First-principles data

Task: estimate the r2SCAN on HSE06 geometries result for phosphorus replacing carbon neighboring vanadium replacing silicon in 4H-silicon carbide (4H polytype, q = +1, S = 1/2, kk configuration on C and Si sites, near-Cs symmetry).
Answer: integrated spin density summed over all C sites 0.01 electrons, integrated spin density summed over all P sites 0.00 electrons, integrated spin density summed over all Si sites 0.07 electrons and integrated spin density summed over all V sites 0.92 electrons

Task: estimate the PBEsol on HSE06 geometries result for the Ni$_{\mathrm{C}}$ defect in diamond (carbon) (charge state -1, total spin 3/2, approximate point group Td (-43m)).
Answer: integrated spin density summed over all C sites 1.78 electrons and integrated spin density summed over all Ni sites 1.22 electrons